At the r2SCAN+rVV10 level, SrO-terminated tetragonal SrTiO₃ (001), originally clean, after adsorbing 2.5 HF per square nanometre (1.21 nm² cell) shows a shift of the vacuum level from the unmodified surface (against the potential deep in the slab) of 1.62 eV.